Simulation summary

| formula | symmetry | system | method | remark | result |
|---|---|---|---|---|---|
| Si₂Ge≡Si• centre near the HfO2/SiO2/Si0.75Ge0.25(001) interface, Si0.75Ge0.25 pseudomorphically strained to Si | - | 0.4 Å into the Si0.75Ge0.25 from interface 1, the upper (001) face of Si0.75Ge0.25 against SiO2, total charge 0, reaction: Si-H + H2O → Si-OH + H2 | HSE06 | one path at one site in one model; the molecule starts bonded to another atom; not checked against measurements | ΔE‡ (forward) 3.01 eV |
| H transfer from the CH3CH(CH2)CH3 ligand of adsorbed Ru(CH3CH(CH2)CH3)Cl(CO)3 to the Al/Ru-terminated RuAl(110) surface, giving Ru(CH3C(CH2)CH3)Cl(CO)3* + H* | - | - | rev-vdW-DF2 | - | length of the breaking C-H bond in the transition state 1.64 Å; magnitude of the TS imaginary frequency with the slab atoms held fixed 868 cm⁻¹; total net Bader charge of the adsorbed species in the TS geometry -2.50 e; E_ZPE(TS) − E_ZPE(IS) -0.19 eV |
| AlCl3 adsorbed on Al-terminated θ-CuAl2(001) precovered with 2.2 acac per nm² | - | 1.83 nm² cell, acac: acetylacetonate | rev-vdW-DF2 | the surface itself rearranges; the layer rearranges into a lower form than its reference | Bader net charge Q_ads -1.27 e; change in work function due to adsorption 0.45 eV; maximum harmonic vibrational wavenumber of the adsorbate 461 cm⁻¹ |
| uncoated GaN(10-10) substrate | - | ordered monolayer of the phosphonic acid C11H23O3P (R-PO(OH)2 → RPO3H* + H*, R = undec-10-enyl, H* on a surface anion), Γ = 2.43 molecules nm⁻², 2/cell | rev-vdW-DF2 | not checked against measurements; protons moved, so the layer isn't quite the equation's product | grafting energy per molecule from the vapour onto the ungrafted surface (favourable when negative) -5.81 eV; ΔE_rxn per unit area (vs uncoated surface + gas, negative if exothermic) -14.1 eV/nm² |
| Rh(MeCp)(chd) adsorbed on Rh(111) precovered with 1.3 (MeCp) per nm² | - | 1.57 nm² cell, chd: 1,3-cyclohexadiene | optB88-vdW//rev-vdW-DF2 | the same calculation in rev-vdW-DF2 missed its lab check on clean surfaces | E_ads (negative if bound) -1.13 eV; ΔE_ads relative to the clean surface (positive = weaker adsorption) 0.24 eV |
| fluorinated monoclinic HfO2(-111), with 18.3 F per nm² | - | ligand transfer F* + CCl4 → Cl* + CFCl3, which hands Cl to a top Hf atom (originally bonded to 5 F and 3 O), 1.31 nm² cell | HSE06-D3(BJ)//r²SCAN+rVV10 | not checked against measurements; the starting site has a lower form; the surface is metastable, as it has a lower form | binding energy of the reactant on the surface before reaction (negative if bound) -0.51 eV; energy change from the separated reactants to the products as adsorbed, desorption not included 0.37 eV; reaction energy from the separated reactants to the separated products, in the surface's lowest form found 0.09 eV |
| tetragonal (P42/nmc) ZrO2 co-doped with 12.5 at.% Sc and 6.25 at.% Mo (cation basis) | - | stress-free, Zr26Sc4Mo2O64 SQS supercell, one configuration | r²SCAN+rVV10 | this method missed its lab check | energy referenced to the polar Pca21 structure -6.6 meV per formula unit |
| amorphous In-Ga-Zn oxide (In:Ga:Zn = 1:4:1) | - | Ga atom (bonded to 4 O; 3.84 Å from the defect) at interstitial H (charge +1; as a hydroxyl; nearest metals Zn at 2.4 Å, In at 2.7 Å, In at 2.8 Å, Zn at 2.9 Å and Ga at 3.2 Å) | HSE06 on r²SCAN geometries | such values missed their lab check; a learned potential made the glass | ⁷¹Ga C_Q 13.5 MHz |
| gaseous CoCl(tmeda) | - | name: chloro(tetramethylethylenediamine)cobalt | G0W0@ωB97X-D3(BJ)//ωB97X-D3(BJ) | not checked against measurements | binding energy of occupied level 37, counted from the highest, with levels of like energy grouped 29.8 eV |
| the aqueous cleavage of the In-P bond of In(OH)2(H2O)-PH2 (a cluster model of InP) by OH⁻ | - | 1 further explicit water, etchant at 1 mol/L, hydrolysis | ωB97M-V/SMD//B3LYP-D4 | this method missed its lab check; includes the metal's uptake of water; the metal may hold too few waters; with so few waters the separated reactants lie too high, so the etchant seems too reactive | complexation free energy at 25 °C (reactant complex minus separated reactants) -53.3 kJ mol⁻¹; relative Gibbs free energy of TS1 vs. separated reactants (In–P cleavage, 25 °C) 51.0 kJ mol⁻¹; relative Gibbs energy of the intermediate with respect to the separated reactants, with the bond broken and no new group other than water on the metal, at 25 °C 40.8 kJ mol⁻¹; ΔG‡(TS2, H transfer) measured from the separated reactants at 25 °C 44.5 kJ mol⁻¹; Gibbs free energy of the product complex relative to the separated reactants at 25 °C -26.6 kJ mol⁻¹ |
| N diffusion along the Σ19 (116)[1-10] symmetric tilt grain boundary in bcc Mo | - | - | PBEsol | the same calculation in r2SCAN missed its lab check | ΔE_sub of N relative to the most stable N state there 0.90 eV; relative stability of the N interstitial (energy above the lowest-energy N state there) 0.00 eV |
| interstitial C near the interface of SiO2 on 4H-SiC(1-100) | - | 1.2 Å into the amorphous SiO2 from interface 2, bonded to 1 C + 3 Si at charge +2, bonded to 4 Si at charge -2 | HSE06 | one site in one model; the defect moves or rebonds away from this site | M_tot (spin) for charge state 0 0.00 Bohr magnetons; d(C–Si), shortest bond of the C atom, q = 0 1.832 Å; intrinsic atomic orbital (IAO) partial charge of C in charge state 0 -1.11 e |
| 4H-SiC | P63mc | B on C's site next to Cl on C's site, 4H polytype, charge -1, spin 1/2, on the hexagonal site of C and the quasi-cubic site of C, about C1 symmetry, nucleus: Si with 3 C at 1.83 to 1.84 Å, 1 Cl at 2.45 Å and 3 Si at 2.64 to 2.65 Å, with the most spin | HSE06 | the isotropic part lacks core polarization | isotropic hyperfine constant a(²⁹Si) -137 MHz; ²⁹Si anisotropic hyperfine parameter b (with A∥ = a + 2b) -44.8 MHz |
| Hf_Ni in a-Ni50Zr50 | - | mean value over the sites sampled | PBEsol on r²SCAN geometries | the same calculation in r2SCAN missed its lab check; a learned potential made the glass; some hops differ from the host atom's; only 1 site gave a value; sites were chosen for an easy hop of the host's atom | ΔQ relative to Ni self-diffusion (ΔE_m − E_b, vacancy mechanism, E_b > 0 for attraction) -0.51 eV |
| atomic I adsorbed on Si-terminated tetragonal MoSi2(112) precovered with 4.0 N(CH3)2 per nm² | - | in-plane cell area 1.24 nm² | RPBE//rev-vdW-DF2 | the same calculation in rev-vdW-DF2 missed its lab check on clean surfaces | E_ads (negative if bound) -1.62 eV; ΔE_ads relative to the clean surface (positive = weaker adsorption) 0.70 eV |
| monoclinic ZrO2 | P21/c | Ge on Zr's site next to Ti on Zr's site, charge +1, spin 1/2, about C1 symmetry, nucleus: O with 3 Zr at 2.06 to 2.16 Å, 2.78 Å from the atom with the most spin | DD-PBE0 on HSE06 geometries | a lower, rearranged state exists | ¹⁷O Fermi contact term -4.55 MHz; anisotropic ¹⁷O hyperfine coupling constant b (A∥ = a + 2b) -5.05 MHz; ¹⁷O quadrupole coupling constant -0.54 MHz; net unpaired spin inside the atomic Voronoi polyhedron 0.028 electrons |
| amorphous phase of In-Ga-Zn-O with 10:1:1 cation stoichiometry | - | In atom (bonded to 5 O; 3.83 Å from the defect) at interstitial H (charge -1; as H on metal; nearest metals Ga at 1.6 Å, In at 2.9 Å, In at 3.1 Å, Zn at 3.2 Å and In at 3.3 Å) | r2SCAN | not checked against measurements; a learned potential made the glass; the structure isn't a minimum in HSE06; usually not the lowest form at this charge; without the cell's charged background, about 0.2 eV higher per unit of positive charge; with the core hole its sign may differ | initial-state In 1s core-level binding energy shift relative to the In average in the defect-free film -0.04 eV; ΔE_B(In 1s, initial state) with respect to the same site in the defect-free cell -0.12 eV |
| amorphous In-Zn oxide (In:Zn = 5:1) | - | O atom (bonded to 4 In; 3.23 Å from the defect) at an O vacancy (charge 0; the missing O was bonded to 3 In; nearest metals In at 1.8 Å, In at 1.9 Å, In at 2.4 Å, Zn at 3.0 Å and In at 3.8 Å) | LAK on r²SCAN geometries | such values missed their lab check; a learned potential made the glass | C_Q(¹⁷O) 1.41 MHz |
| O dangling bond with a single Al back neighbor near the interface of an amorphous Al2O3 film on monolayer MoS2 | - | 0.9 Å into the amorphous Al2O3 from interface 2, total charge 0, reaction: O-H → bare O + H on a nearby anion | HSE06+D3(BJ) | one path at one site in one model; a route with other bond changes is lower; not checked against measurements | ΔE‡ (forward) 3.67 eV |
| a-SiO2 (4.1 OH/nm²) | - | band of the C-C stretch of CH3 bonded to C (mixed with the N-C stretch of CH2 bonded to C and N; the lower in wavenumber of 2 such; one mode per cell) at the reacting site before the step O-H* + (O)2Hf(NEtMe)2* → (O)3Hf(NEtMe)* + HNEtMe (earlier: Hf(NEtMe)4 binds at O-H and loses NEtMe as HNEtMe, then the grafted group loses NEtMe as HNEtMe to another O-H), in-plane cell area of 1.5 nm² | rev-vdW-DF2 | not checked against measurements; one small patch, and a learned potential made the glass | surface-normal component of the infrared intensity per cell 0.2 km/mol |
| amorphous In-Ga-Zn oxide (In:Ga:Zn = 1:2:1) | - | In atom (with a share of the trapped electrons; neighbours O at 2.14, 2.20, 2.25, 2.26 and 2.27 Å; nearest metal Ga at 2.81 Å; 2.0 Å from the defect) at an O vacancy with one H 3.9 Å away (charge -1; as H on metal; the missing O was bonded to 1 In, 2 Ga and 1 Zn; the metals nearest to the vacant site are Ga at 1.8 Å, In at 2.0 Å, In at 2.2 Å, Zn at 2.5 Å and In at 3.2 Å) | r2SCAN | a learned potential made the glass; the structure isn't a minimum in HSE06; metals trap two of the electrons, and in HSE06 such forms are almost never as stable as charge +1 | s-electron gain inside the atomic sphere vs. the same atom with no defect 0.05 |
| α-trisilicon tetranitride | P31c | Y dopant on a Si site (YSi), Wyckoff 6c, CN = 4 (N), d_avg = 1.74 Å | DD-RSH-CAM | an unsure finite-size correction; the carriers may be the host's own; a charge may not be stable; this method missed its lab check | ε(3−/5−) − E_v 6.87 eV; E_c − ε(3−/5−) 0.40 eV |
| amorphous In-Ga oxide (In:Ga = 1:5) | - | Ga atom (with a share of the trapped electrons; neighbours O at 1.88, 1.92 and 1.97 Å; nearest metal In at 2.64 Å; 1.49 Å from the defect) at an O vacancy (charge 0; the missing O was bonded to 1 In and 2 Ga; nearest metals In at 1.4 Å, Ga at 1.5 Å, Ga at 2.5 Å, In at 3.4 Å and Ga at 3.6 Å) | HSE06 on r²SCAN geometries | such values missed their lab check; a learned potential made the glass | ⁷¹Ga C_Q -13.3 MHz; electric field gradient asymmetry parameter 0.46 |
| normal spinel magnesium aluminium oxide | - | W interstitial (W_i) | r2SCAN | the spin is unsure; a lower state may be missing; the guest may have taken a host atom's site | number of unpaired electrons (q = +6) 0.0; number of unpaired electrons (q = +5) 1; local magnetic moment on the W atom in charge state +5, within its PAW sphere 0.85 Bohr magnetons |
| gas-phase ligand exchange WH2Cp2 + SiH2I2 → WHCp2I + SiH3I | - | - | transition-state theory with Eckart tunneling on r²SCAN-D4//ωB97X-D3(BJ) | not checked against measurements; part of the path wasn't followed, so the barrier may be higher | log10 of the high-pressure-limit rate constant (cm³ molecule⁻¹ s⁻¹) at 100 °C -29.5; log10 of the high-pressure-limit rate constant (cm³ molecule⁻¹ s⁻¹) at 200 °C -26.5; log10 of the high-pressure-limit rate constant (cm³ molecule⁻¹ s⁻¹) at 300 °C -24.5; log10 of the high-pressure-limit rate constant (cm³ molecule⁻¹ s⁻¹) at 400 °C -23.1 |
| hafnon (hafnium(IV) silicate) | - | complex of a La dopant on a Hf site and an Y dopant on a Hf site (LaHf–YHf), minimum-energy configuration at every charge state | HSEsol | the supercell may bias an open shell's anisotropy; not checked against measurements | lowest principal value of the force dipole tensor at defect charge q = -1, Fermi level at the top of the valence band (positive when it dilates the crystal) 35.3 eV; middle principal elastic dipole moment at charge -1, Fermi level at VBM (sign convention: positive expands the crystal) 39.1 eV; most positive principal value of the elastic dipole tensor for charge state -1, Fermi level pinned at the VBM (positive for an expansive defect) 43.2 eV |
| ZrSiO4 in non-crystalline form | - | reaction Si-O + H2 → Si-H + H-O of one molecule with one Si-O bond, product, representative 1.67 Å bond, attacked Si with 4 O neighbours, leaving O with 1 Si + 2 Zr neighbours at 126° and 129° to the bond | r²SCAN+rVV10 | a learned potential made the glass | Bader charge on Si at the site of attack 3.12 e; leaving O Bader charge -1.32 e; atoms-in-molecules (AIM) net charge of the molecule's attacking hydrogen -0.65 e; net Bader charge on the transferring H 0.58 e |
| W5Si3 | I4/mcm | Cl at a vacancy of W near W on Si's site, replacing one 8h Si atom | PBEsol + defect scattering theory | not checked against measurements; spin-orbit coupling would change it | average residual resistivity per at.% over crystal directions, dilute limit 82.9 μΩ cm per at.% |
| bare GaAs (110) substrate | - | C atom (bonded to H, 2 C and Co; one of 5 alike) of intact adsorbed CoCp(CO)2, coverage 0.74 × 10¹⁴ cm⁻² | PBEsol ΔSCF on r²SCAN+rVV10 geometries | its lab check passed, but had no case like this; less sure, as electrons probably drifted into a level that the hole pulls down | E_B(C 1s) (adsorbate-free surface E_vac = 0, calibrated to one experimental line) 290.64 eV |
| 2×1 reconstruction of the clean Ge(001) surface | - | reaction H2S(g) → SH* + H* (dissociative adsorption) at neighbouring atoms of two dimers in one row (bare Ge and bare Ge), A = 2.56 nm² per surface cell | RPBE//r²SCAN+rVV10 | r2SCAN+rVV10 missed its lab check on barriers | activation barrier from the adsorbed state 0.26 eV; relative energy of the transition state (zero = separated reactants) 0.00 eV; E_a,rev 0.84 eV |
| gas-phase conversion of SiHI2OCH3 to SiI2(OCH3)2 via protonolysis by CH3OH with release of H2 | - | - | r²SCAN-D4//ωB97X-D3(BJ) | - | molar reaction enthalpy Δ_rH at T = 298 K -110.2 kJ mol⁻¹ |
| Si3H8* on NbSi2(10-12) (Si-terminated) with 6.5 Br per nm² pre-adsorbed | - | in-plane cell area 1.53 nm² | rev-vdW-DF2 | a rough estimate, and no saddle | penetration barrier through the adlayer, relative to the gas-phase molecule 0.70 eV |